Simulation summary

Cr2Rh3 (510) surface (space group Cmcm); r2SCAN+rVV10; surface energy: 2.65 J/m²
wolframite-type InO4V (110) surface; DFT-r2SCAN; surface energy: 0.94 J/m²
MoTi3V (21-1) surface (space group P21/m); DFT-r2SCAN; surface energy: 2.13 J/m²
Dy2Fe14Al3 (space group R3m), (01-12) surface; DFT-r2SCAN; surface energy: 2.04 J/m²